First-principles data

* Fe7Nb6 (R-3m): PBEsol net magnetic moment 0.55 μB/atom
* ScIn2LaO6 (R3): optB88-vdW volume 13.8 Å³/atom
* FePTe3 (R-3), freestanding sheet, 1 layer thick: rev-vdW-DF2 mean distance to the nearest neighbour 2.483 Å, height between the outermost atoms 3.020 Å, lattice constant a 6.648 Å
* TaNbC2 (R-3m): PBE density of states within about 0.2 eV of the Fermi level 0.341 states/eV per atom, mean Fermi velocity 7.331 10⁵ m/s
* CoNiAl2 (P4/mmm), (110) surface, 4.1 Å film: PBE mean distance to the nearest neighbour 2.479 Å, distance between the film's outermost nuclei 2.195 Å, shortest distance between two atoms 2.476 Å
* Mg2GeSiO6 (R3), neutral Mg vacancy (site 1 of 2), 40-atom cell, from the pure elements: SevenNet-0 (machine-learned potential) formation energy 7.27 eV
* GST124 (GeSb2Te4), neutral missing Te atom (next to 6 Sb) in a sheet, supercell size: 28 atoms: PBEsol theoretical gap between filled and empty levels 0.000 eV
* ordered CaW0.5Mo0.5O4 (I-4): PBE theoretical band gap 3.60 eV
* ordered GaSe0.25S0.75 (P3m1), neutral Se-on-S antisite (site 1 of 3), supercell size: 32 atoms: PBE+D3(BJ) mean outward shift of the defect site's first shell of neighbours 0.031 Å, largest shift of a host atom 0.032 Å
* Sn2GeSSe5, substitutional Bi on the Sn site (next to 2 S and 4 Se) in a sheet, sublattice concentration 1/6: r2SCAN+rVV10 (remark: doubtful: it includes the strain energy of another functional's geometry) substitution energy 1.19 eV
* ordered Sn0.5Ge0.5O2 (P2/c), neutral H in an interstitial position, 24-atom supercell, referenced to the pure elements: PBEsol formation energy 1.13 eV
* Hf3ZrO8 (I-42m), neutral Hf vacancy (site 1 of 2), 24-atom cell, from the pure elements: MACE-MPA-0+D3(BJ) (machine-learned potential) formation energy 16.47 eV
* TiVO4 (I-4m2), (100) surface, 3.8 Å film: PBEsol density of states within about 0.2 eV of the Fermi level 0.585 states/eV per atom, spin polarisation near the Fermi level 78.79 %, largest spin moment on one atom 0.697 μB
* Sr2MgN2 (I4/mmm): SevenNet-l3i5 (machine-learned potential) volume 20.5 Å³/atom
* vanadium monoboride (VB) (Fm-3m), (110) face, 7.6 Å thick: PBE theoretical band gap 0.00 eV; vs observed: bulk VB (Cmcm): band gap = 0 eV (metallic, no gap)
* boron nitride (BN) (P-6m2), freestanding sheet, 1 layer thick: rev-vdW-DF2 hole mass (harmonic mean over directions) 0.649 m_e
* Y2Al3In3N8 (R-3m): PET-OMAD-S+D3(BJ) (machine-learned potential) volume 11.1 Å³/atom
* TiCoSi (P31m): PBE lattice constant a 6.023 Å, lattice constant c 3.715 Å
* Ni2SSe (P-6m2), (11-20) surface, 3.5 Å film: PBEsol work function 4.84 eV
* Al2InB3N6 (Cm): PBEsol volume 8.7 Å³/atom
* ordered Si0.5Ge0.5 (P1): PBE theoretical widest gap near the Fermi level 0.576 eV, theoretical gap between filled and empty levels 0.576 eV; vs observed: Si0.5Ge0.5 (alloy, amorphous): optical gap = 1.43 eV (film, hydrogenated a-Si,Ge:H, about 50 at.% Ge, magnetron sputtered, Tauc plot)
* Al3Ga3NiCoPt2 (Pm): PBE mean distance from Ni to its 11 nearest neighbours 2.631 Å, mean distance from Co to its 11 nearest neighbours 2.631 Å
* Al2InN3 (P3m1), neutral missing Al atom (site 4 of 4), 48-atom supercell, referenced to the pure elements: WC (remark: doubtful: it includes the strain energy of another functional's geometry) formation energy 8.20 eV
* ordered W0.25Mo0.75GeSi (P4mm), substitutional Bi on the Si site (next to 3 Ge, 3 Mo, 2 Si and 2 W), sublattice concentration 1/8: PET-OMAD-S (machine-learned potential) substitution energy 3.31 eV
* hexagonal gadolinium chloride, (0001) face, 6.1 Å thick: r²SCAN largest spin moment on one atom 6.768 μB
* corundum-type gallium oxide, (0001) face, 4.5 Å thick: HSE06@PBE electron affinity 3.58 eV; vs observed: Ga2O3 (C2/m): electron affinity = 4 eV (approximate)
* ordered CoGe0.5Si0.5 (P21), (100) face, 9.1 Å thick: r²SCAN work function 4.58 eV
* CuSi2P3 (P3m1), (11-20) surface, 5.6 Å film: PBE+D4 work function 5.26 eV
* rock-salt lithium chloride, (001) face, 10.2 Å thick: HSE06@PBE electron affinity 0.94 eV
* ordered W0.5Mo0.5S2 (Pmmn): PBE+D3(BJ) hole mass (harmonic mean over directions) 0.682 m_e
* La3Au4Sn4 (Immm): PBEsol theoretical band gap 0.00 eV
* PdPb2 (I4/mcm), Sn substituting for Pb, 1 in 16: PET-OMAD-S (machine-learned potential) substitution energy -0.32 eV